formula, symmetry, case, theory, result
Ruddlesden-Popper Ba2SnO4, I4/mmm, (001) in-plane biaxial strain of +1.5%, GGA-PBEsol, ΔE vs. the undeformed cell 4.014 meV/atom; mean biaxial stress (tension positive) 2.707 GPa
ordered Pb2SnS2Te0.5Se0.5, Amm2, (001) in-plane biaxial strain of -0.5%, SevenNet-0 (machine-learned potential), ΔE vs. the undeformed cell 0.156 meV/atom; mean biaxial stress (tension positive) -0.191 GPa
Mg2H2O3, -, "atomically thin sheet, isotropic in-plane strain of +0.75%", GGA-PBEsol, ΔE vs. the undeformed cell 0.541 meV/atom; mean normal membrane stress (tension positive) 1.387 N/m
ordered Si0.5Sn0.5, P63mc, uniaxial [1-100] strain of +1%, GGA-PBE, ΔE vs. the undeformed cell 0.875 meV/atom; tension-positive uniaxial stress 0.979 GPa
InSbSeTe2, -, "atomically thin sheet, isotropic in-plane strain of +0.5%", GGA-PBE, ΔE vs. the undeformed cell 0.176 meV/atom; mean normal membrane stress (tension positive) 0.378 N/m
C, -, "sheet, +2.4% biaxial strain in its plane", GGA-PBE, ΔE vs. the undeformed cell 35.63 meV/atom; mean normal membrane stress (tension positive) 8.840 N/m
ordered AlP0.5As0.5, R3m, "+2.4% biaxial strain in (0001), no Poisson relaxation", GGA-PBE, ΔE vs. the undeformed cell 13.86 meV/atom; mean biaxial stress (tension positive) 4.014 GPa
Sr2PtO2S2, Imm2, -1% uniaxial strain along [001], MACE-MPA-0 (machine-learned potential), ΔE vs. the undeformed cell 0.700 meV/atom; tension-positive uniaxial stress -1.162 GPa
InGaPAs, R3m, -0.75% biaxial strain in the (0001) plane, GFN1-xTB (tight binding), ΔE vs. the undeformed cell 0.998 meV/atom; mean biaxial stress (tension positive) -0.882 GPa
corundum-type Ti2O3, R-3c, -1% uniaxial strain along [11-20], GGA-PBE, ΔE vs. the undeformed cell 0.836 meV/atom; tension-positive uniaxial stress -2.282 GPa
PrFe2Ge2, I4/mmm, sheared by +3.38% between the [100] and [001] axes, MACE-MPA-0 (machine-learned potential), ΔE vs. the undeformed cell 3.901 meV/atom; shearing stress 2.148 GPa
BaSi6N8, Imm2, -0.5% biaxial strain in the (100) plane, MACE-MPA-0 (machine-learned potential), ΔE vs. the undeformed cell 0.627 meV/atom; mean biaxial stress (tension positive) -1.638 GPa
Al2GeSiO7, Cm, (001) in-plane biaxial strain of -0.75%, rigid-ion Morse (force field), ΔE vs. the undeformed cell 1.308 meV/atom; mean biaxial stress (tension positive) -2.756 GPa
Sc2Ni2Sn, P4/mbm, uniaxial [001] strain of +0.75%, PET-OMAD-S (machine-learned potential), ΔE vs. the undeformed cell 0.214 meV/atom; tension-positive uniaxial stress 0.544 GPa
ordered CoGe0.25Si0.75, P21, uniaxial [001] strain of +0.5%, PET-OMat-S (machine-learned potential), ΔE vs. the undeformed cell 0.225 meV/atom; tension-positive uniaxial stress 1.287 GPa
ordered InTe0.5S0.5, Fmmm, sheared by +1.2% between the [100] and [010] axes, DFT-LDA, ΔE vs. the undeformed cell 0.069 meV/atom; shearing stress 0.084 GPa